1. rhombohedral Na3Sc3HfO8 in R-3m, No. 166: DFT (r2SCAN) field gradient Vzz (Na) -0.72 ×10²¹ V/m², field gradient's asymmetry (Na) 0.56, quadrupole coupling size (Na) 1.82 MHz, highest NQR line (Na) 0.957 MHz, field gradient Vzz (Sc) 2.86 ×10²¹ V/m², field gradient's asymmetry (Sc) 0.02
2. monoclinic Y3MnGa3 in C2/m, No. 12: DFT (r2SCAN) field gradient Vzz (Mn) -2.27 ×10²¹ V/m², field gradient's asymmetry (Mn) 0.94, quadrupole coupling size (Mn) 18.1 MHz, highest NQR line (Mn) 4.83 MHz